compound & symmetry & case & theory & remark & result \\
\hline
amorphous In-Ga-Zn oxide (In:Ga:Zn = 3:1:1) & - & In atom (bonded to 5 O at 2.07 to 2.20 Å), defect-free, quenched sample 6 & LAK on r²SCAN geometries & such values missed their lab check, which had only other elements; a learned potential made the glass & quadrupole coupling constant C_Q of ¹¹⁵In 216 MHz \\
amorphous In-Ga oxide (In:Ga = 2:1) & - & In atom (bonded to 5 O; 2.92 Å from the defect) at interstitial H (charge -1; as H on metal; nearest metals Ga at 1.6 Å, In at 2.3 Å, In at 2.9 Å, In at 3.5 Å and In at 3.6 Å) & HSE06 on r²SCAN geometries & such values missed their lab check, which had only other elements; a learned potential made the glass; usually not the lowest form at this charge; includes a lasting rearrangement of the glass & quadrupole coupling constant C_Q of ¹¹⁵In -224 MHz \\
H_i near the SiO$_{2}$/Si$_{0.75}$Ge$_{0.25}$(001) interface, Si$_{0.75}$Ge$_{0.25}$ strained to Si & - & 0.9 Å from interface 2 in a-SiO$_{2}$, bonded to 1 O for q = +1 and to 1 Si for q = -1 & r²SCAN & one site in one model; its rebonding leaves an atom further out short of a bond; a lower state of another sort isn't counted; the same calculation in HSE06 missed its lab check & U_eff = E(q+1) + E(q−1) − 2E(q) at q = 0 0.27 eV \\
gaseous BMe2(SiMe3) & - & name: dimethyl(trimethylsilyl)borane & ωB97X-D3(BJ) & - & zero-point energy correction 5.135 eV \\
m-hafnia & - & carbon replacing oxygen adjacent to tin replacing hafnium, ground-state structure at each charge state q & HSE & not checked against measurements & thermodynamic transition level ε(+4/+2) relative to the valence band maximum at a hydrostatic volumetric strain of -1.5% 2.448 eV; thermodynamic transition level ε(+4/+2) relative to the valence band maximum at a hydrostatic volumetric strain of +1.5% 2.567 eV; CTL (+4/+2) referenced to the valence band edge, -2% in-plane biaxial strain on (001) 2.534 eV; CTL (+4/+2) referenced to the valence band edge, +2% in-plane biaxial strain on (001) 2.564 eV; thermodynamic transition level ε(+4/+2) relative to the valence band maximum, uniaxial stress along [100] giving -1% strain 2.486 eV; thermodynamic transition level ε(+4/+2) relative to the valence band maximum, uniaxial stress along [100] giving +1% strain 2.516 eV \\
splitting of CNH$_{2}$* into NH$_{2}$* + C* on Si-terminated HfSi(210) (b < c < a axis setting) & - & - & RPBE//rev-vdW-DF2 & not checked against measurements; the surface itself rearranges & ΔE of reaction with adsorbates at infinite separation 0.26 eV \\
wurtzite GaN co-doped with Zn (6.25% of cation sites) and W (2.08% of cation sites) & - & fully relaxed, one Ga$_{44}$Zn$_{3}$WN$_{48}$ SQS, uniform switching through the layered hexagonal (P6_3/mmc) structure & GGA-PBEsol & not checked against measurements & polarization switching barrier 408.6 meV per formula unit; E$_{reversed}$ − E$_{initial}$ (dopants fixed in place) -3.1 meV per formula unit; switched charge density along c divided by two (P$_{s}$) 132.8 μC/cm² \\
reaction Al(C2H5)(hfac)* → Al(C2H5)* + hfac* on Al/Cu-terminated η2-CuAl(001) (axes b < c < a) & - & hfac: hexafluoroacetylacetonate & r²SCAN+rVV10//rev-vdW-DF2 & the same calculation in rev-vdW-DF2 missed its lab check; only an estimate, as no saddle converged; further bonds break past the saddle & reaction barrier measured from the adsorbed reactant 2.06 eV \\
β-Si3N4(0001) with 6.0 NH2 and 6.0 NH per nm² & - & reaction N-H* + W(NtBu)2(NMe2)2 → N-W(NtBu)(NHtBu)(NMe2)2* (addition across a double bond), 1.50 nm² cell & HSE06-D3(BJ)//r²SCAN+rVV10 & not checked against measurements & E(pre-reaction complex) − E(surface) − E(gas-phase reactant) -0.92 eV; reaction energy ΔE (separated reactants → product) 0.00 eV; reaction energy from infinitely separated reactants to the product, best site found -0.31 eV \\
solid In(C4H10NO)(tBu)2 (C4H10NO has SMILES CNCCC[O-]) & - & molecular crystal, space group Pbcn, 8 formula units per primitive cell, hypothetical packing copied from the Ga analogue & PBE0-D4//rev-vdW-DF2 & the same calculation in rev-vdW-DF2 missed its lab check on differences between like compounds & energy of sublimation in the static-lattice approximation 114.4 kJ/mol; ΔH$_{sub}$(298 K) estimated as ΔE$_{static}$ − 2RT 109.5 kJ/mol; van der Waals (D4) contribution to the static-lattice sublimation energy 92.4 kJ/mol \\
Hf$_{0.5}$Zr$_{0.5}$O$_{2}$:(Ga,P) in the polar Pca2₁ phase, on 3.12% and 3.12% of cation sites respectively & - & fully relaxed, one Hf$_{15}$Zr$_{15}$GaPO$_{64}$ special quasirandom structure (SQS), single-domain, x_1 along the long axis and x_3 along P, with P referenced to fluorite & LDA & not checked against measurements & elastic constant C$_{11}$ 358 GPa; elastic constant C$_{22}$ 367 GPa; elastic constant C$_{33}$ 369 GPa; elastic constant C$_{23}$ 135 GPa; elastic constant C$_{13}$ 123 GPa; elastic constant C$_{12}$ 144 GPa \\
aqueous Sn-O scission with H$_{2}$O$_{2}$ as the etching species (no O-O cleavage, Sn(OH)-OSnOH cluster for SnO) & - & 1 M etchant, 3 more waters treated explicitly, bond from the metal to the incoming group forms first & r²SCAN-D4/SMD//B3LYP-D4 & this method missed its lab check; the metal has fewer neighbors than in many solids, so may react far more easily than its film; the metal may hold too few waters; ωB97M-V's barriers on metals are below measured ones; forms with a further bridge, which can be much lower, were left out & activation free energy at 25 °C (largest rise from the reactants or any earlier minimum) 32.1 kJ/mol; log10 k (Eyring, per bond, k in s⁻¹, 25 °C, 1 M etchant) 7.2 \\
homogeneous gas-phase protolytic reaction between WCl$_{3}$I$_{3}$ and HI producing WCl$_{2}$I$_{4}$ and HCl & - & - & ωB97M-V//ωB97X-D3(BJ) & this method missed its lab check on transition metals' reaction enthalpies & ΔH$_{rxn}$ at 298 K 7.3 kJ/mol; Gibbs free energy of the products relative to the reactants at 100 °C and 1 bar 7.2 kJ/mol; Gibbs free energy of the products relative to the reactants at 200 °C and 1 bar 7.3 kJ/mol; Gibbs free energy of the products relative to the reactants at 300 °C and 1 bar 7.5 kJ/mol; Gibbs free energy of the products relative to the reactants at 400 °C and 1 bar 7.7 kJ/mol \\
O vacancy with 2 La in place of 2 Hf beside it near the interface of amorphous HfO2 on monolayer WS2 & - & within non-crystalline HfO$_{2}$, 1.1 Å from interface no. 1 & HSE06+D3(BJ) & one site in one model; this method missed its lab check & a$_{iso}$ (17O, atom with the most spin, q = +1) -74.9 MHz \\
IrCl on Al/Ir-terminated IrAl(110) in the presence of preadsorbed iodine (3.9 × 10¹⁴ atoms/cm²) & - & 1.02 nm² surface supercell & r²SCAN+rVV10//rev-vdW-DF2 & the same calculation in rev-vdW-DF2 missed its lab check on clean surfaces & E$_{form}$ (ref. Ir(s), HCl(g), H$_{2}$(g)) 0.43 eV; ΔE$_{ads}$ relative to the clean surface (positive = weaker adsorption) 0.32 eV \\
the reaction SiH3N(CH3)2* → N(CH3)2* + SiH3* on Si-terminated MnP-type RhSi(011) (axes b < a < c) precovered with 3.8 CH2CHCH2 per nm² & - & 1.58 nm² cell & harmonic transition-state theory on rev-vdW-DF2 & this method missed its lab check on clean surfaces' barriers; the layer rearranges into a higher form than its reference, and a lower one may exist; an adsorbed state may be short-lived; it may split as it lands; the layer has a lower arrangement that the search missed; only an estimate, as no saddle converged; may be too fast, as any rise to the separated fragments isn't counted & log10 of the forward rate constant in s⁻¹ at 200 °C 12.1; log10 of the forward rate constant in s⁻¹ at 300 °C 12.2; log10 of the forward rate constant in s⁻¹ at 400 °C 12.3 \\
alpha-aluminum oxide & - & nitrogen replacing oxygen, overall spin moment 1 μB when the defect charge is 0, 0 μB when it is -1 & HISS & this method missed its lab check & acceptor ionization energy (0/−) 3.62 eV; (0/−) level's depth below the conduction band minimum 5.83 eV \\
Nb & Im-3m & V migration by the vacancy mechanism, path: the lowest for long-range travel, on Nb's site, paired with a vacancy of Nb & GGA-PBEsol & an unconfirmed saddle; this method missed its lab check & lowest principal value of the elastic dipole difference, saddle point minus orientation-averaged ground state (positive = expansive) -3.2 eV; ΔP$_{2}$ (ΔP$_{1}$ ≤ ΔP$_{2}$ ≤ ΔP$_{3}$), principal values of the saddle-point elastic dipole minus the orientation-averaged ground-state dipole, positive = expansive 3.7 eV; maximum eigenvalue of the elastic dipole difference P$_{saddle}$ − ⟨P$_{gs}$⟩, with ⟨ ⟩ the average over orientations (positive = expansive) 3.7 eV \\
interstitial H in amorphous In-Sn-Zn oxide (In:Sn:Zn = 1:1:1) & - & 150-atom sample no. 1, Fermi level at the conduction band minimum, against ½H2 & HSE06 (relaxed in HSE06) & a learned potential made the glass; not checked against measurements & defect formation energy at the lowest-energy site, q = +1 -1.62 eV; defect formation energy at the lowest-energy site (q = -1, only the hydride counted for q = -1) 1.02 eV \\
gas-phase insertion reaction of GeH$_{2}$ with SiH(CH$_{3}$)$_{3}$ giving CH$_{3}$GeH$_{2}$SiH(CH$_{3}$)CH$_{3}$ & - & - & transition-state theory with Eckart tunneling on r²SCAN-D4//ωB97X-D3(BJ) & the same calculation in ωB97M-V missed its lab check on rates; may be far slower at low pressure & log10 of the high-pressure-limit rate constant (cm³ molecule⁻¹ s⁻¹) at 100 °C -20.6; log10 of the high-pressure-limit rate constant (cm³ molecule⁻¹ s⁻¹) at 200 °C -19.2; log10 of the high-pressure-limit rate constant (cm³ molecule⁻¹ s⁻¹) at 300 °C -18.3; log10 of the high-pressure-limit rate constant (cm³ molecule⁻¹ s⁻¹) at 400 °C -17.6 \\
SiO$_{2}$(101) (α-cristobalite, single SiOH: 4.9 nm⁻²) & - & O atom (in C3MnO3; bonded to C; one of 3 alike) of the adsorbed product of the step O-H* + Mn(MeCp)(CO)3 → O-Mn(CO)3* + MeCpH, coverage 0.61 × 10¹⁴ cm⁻² & r²SCAN+rVV10 & the product may have lower forms & O-C bond distance 1.15 Å; vertical position with respect to the top non-H surface atom prior to adsorption 1.2 Å \\
PH adsorbed on Al/Cu-terminated θ-CuAl2(101) & - & - & rev-vdW-DF2 & - & shortest P–Al bond length between adsorbate and surface 2.33 Å; shortest P–Cu bond length between adsorbate and surface 2.37 Å; d(P–H) in the adsorbate 1.43 Å \\
initially bare cubic TaN(100), then modified (added Cl: 1.3 per nm²) & - & recoil ejection of Cl from the surface, kick along the outward normal to the Cl atom, which has 1 Cl-Ta bond to the surface and is outermost, 0.77 nm² cell at 0 K, one trajectory after a recoil of 4.672 eV & r²SCAN molecular dynamics & the fragment may still share charge with the slab where its flight was stopped & restoring force on Cl at 10.37 fs 1.96 eV/Å; restoring force on Cl at 22.63 fs 1.70 eV/Å; restoring force on Cl at 36.84 fs 1.14 eV/Å; restoring force on Cl at 50.3 fs 0.70 eV/Å; restoring force on Cl at 67.14 fs 0.48 eV/Å \\
wurtzite zinc oxide & P6$_{3}$mc & sodium replacing zinc adjacent to an oxygen vacancy defect, charge 0, spin 1/2, about Cs symmetry, nucleus: O with 4 Zn at 1.94 to 2.00 Å, 1.94 Å from the atom with the most spin, mean of 2 alike & r²SCAN on HSE06 geometries & this charge is never the stable one; in a test radical the isotropic part was over 25% off the all-electron value & ¹⁷O hyperfine coupling (A$_{xx}$ + A$_{yy}$ + A$_{zz}$)/3 -17.0 MHz; ¹⁷O dipolar hyperfine coupling T (A∥ = a$_{iso}$ + 2T) -3.65 MHz \\
adsorbate-free GaSb(110) & - & reaction PH3(g) → PH2* + H* (dissociative adsorption; PH2 goes to the Ga atom and H to the Sb atom) at two bonded surface atoms (bare Ga and bare Sb), surface cell area 1.58 nm² & HSE06-D3(BJ)//r²SCAN+rVV10 & not checked against measurements & adsorption energy before reaction, E(adsorbed) − E(separated) -0.96 eV; reaction energy from separated reactants to product -0.16 eV; E$_{rxn}$ at the most stable site found (product vs. separated reactants) -0.56 eV \\
H interstitial close to the Ge(001)/GeO$_{2}$ interface & - & 0.3 Å into the amorphous GeO2 from interface 2, bonded to 1 O at charge +1, bonded to 1 O at charge -1, Fermi level at the VBM of Ge, against H2 molecules & HISS & one site in one model; not checked against measurements & formation energy (q = +1) -0.13 eV \\
In-Zn-O in the amorphous phase (In:Zn at. ratio 1:3) & - & Zn atom (with a share of the trapped electrons; neighbours O at 1.90 and 2.05 Å; nearest metal Zn at 2.45 Å; 1.75 Å from the defect) at an O vacancy (charge 0; the missing O was bonded to 1 In and 3 Zn; nearest metals Zn at 1.8 Å, Zn at 1.9 Å, In at 2.2 Å, Zn at 2.8 Å and Zn at 3.4 Å) & LAK ΔSCF on r²SCAN geometries & not checked against measurements; a learned potential made the glass & ΔE$_{B}$(Zn 2p) with respect to the pristine-film Zn average 0.31 eV \\
amorphous mixed oxide of indium, gallium and zinc in the atomic proportions 2:1:3 & - & O atom (bonded to 1 Ga and 3 Zn; 2.59 Å from the defect) at an O vacancy holding one H (charge -1; as H on metal; the missing O was bonded to 1 In and 2 Zn; nearest metals Zn at 1.2 Å, In at 1.8 Å, Zn at 2.0 Å, Zn at 3.2 Å and Zn at 3.3 Å) & r²SCAN & not checked against measurements; a learned potential made the glass; it may ionize in a larger cell; metals trap two of the electrons, and in HSE06 such forms are almost never as stable as charge +1; without the cell's charged background, about 0.2 eV higher per unit of positive charge; with the core hole its sign may differ & initial-state ΔBE(O 1s) vs. the O mean in the defect-free film 0.54 eV; initial-state O 1s core-level binding energy shift relative to the same atom in the defect-free structure 0.03 eV \\
the reaction SiCl4* → SiCl3* + Cl* on Co/Si-terminated CoSi(100) precovered with 20.5 Co per nm² & - & 1.17 nm² cell & harmonic transition-state theory on r²SCAN+rVV10//rev-vdW-DF2 & the same calculation in rev-vdW-DF2 missed its lab check on clean surfaces' barriers; the energy of spin polarization is rev-vdW-DF2's; the slab's lower magnetic state isn't used; may be too fast, as any rise to the separated fragments isn't counted; further bonds break past the saddle & log10 of the forward rate constant in s⁻¹ at 200 °C 9.9; log10 of the forward rate constant in s⁻¹ at 300 °C 10.4; log10 of the forward rate constant in s⁻¹ at 400 °C 10.7; reactive sticking coefficient at 300 °C (log10) 0.0 \\
interstitial H in non-crystalline In-Ge oxide of metal ratio In:Ge = 5:1 & - & q = +1, O–H group with O–In = 2.21, 2.23, 2.29 Å and H···O = 1.85 Å to the next O & r²SCAN & a learned potential made the glass; this method's wavenumbers just missed their lab check & harmonic vibrational frequency of the O-H stretch 3350 1/cm; O–H distance 0.986 Å; Bader charge of H 0.59 e \\
the aqueous cleavage of the Ge-Ge bond of Ge(OGeH3)2(GeH3)-GeH3 (a cluster model of germanium under its native oxide) by OH⁻ & - & 3 further explicit waters, etchant at 1 mol/L, associative path & ωB97M-V/SMD//B3LYP-D4 & this method missed its lab check & electronic energy of the entrance-channel complex relative to the separated-reactant asymptote -45.5 kJ/mol; relative electronic energy of TS1 (Ge–O bond forming, separated reactants = 0) -28.2 kJ/mol; electronic energy of INT1 (adduct) relative to the isolated reactants -54.7 kJ/mol; E$_{elec}$ of the Ge–Ge cleavage transition state TS2 relative to the sum of the isolated reactant energies -18.1 kJ/mol; ΔE$_{el}$(separated reactants → IM2, bond broken and new group on the central atom) -28.3 kJ/mol; electronic energy change from the separated reactants to transition state 3 (hydrogen transfer) 9.5 kJ/mol \\
F_O defect in a-In-Ga-O (In/Ga = 1/5) & - & O site originally coordinated by three Ga atoms at 1.80, 1.85 and 1.95 Å & HSE & a learned potential made the glass; not checked against measurements; one site in one model & Fermi level, counted upwards from the conduction band minimum, at which the ion takes two electrons and parts into a neutral O vacancy and a distant ion (charge +1) -0.07 eV \\